Simulation summary

At the RPBE on r2SCAN+rVV10 geometries level, a ferroelectric Pca2_1 Hf0.5Zr0.5O2(001) film sandwiched between O-terminated RuO2(100) electrodes under short-circuit conditions (8 cation planes thick, ordered alloy, rutile RuO2 strained to fit the film, abrupt single-domain model, polarization counted from cubic fluorite, with 1/2 O removed and 1/2 N added for each outermost cation at its top interface, polarized away from the top interface) (remark: not checked against measurements; an electrode reconstructed; an energy is sensitive to spin; the reference film became distorted at an interface; includes any change in the interface's reconstruction) shows an energy change from the stoichiometric interface (relative to O2 and N2 at 0 K, uncorrected) of 2.47 eV per O replaced.